Calculated properties

tetragonal Co₂MnNi [I-4m2, #119] by PBEsol+DMFT => largest lasting moment of a d shell in the paramagnet 2.201 μB, largest instantaneous moment of a d shell 2.836 μB